{"formula": "amorphous InGaZnO4 of low density (4.75 g/cm³)", "case": "Zn atom (bonded to 4 O at 1.90 to 2.00 Å), defect-free, quenched sample 3", "xc": "LAK on r²SCAN geometries", "remark": "such values missed their lab check; a learned potential made the glass", "⁶⁷Zn NQCC (C_Q) [MHz]": 26.9}